Calculations on Mo4Co2CuNi (space group Pmm2) with HSE06 hybrid DFT yield a mean density of states in a window of roughly ±0.4 eV centred on EF of 0.571 states/eV per atom.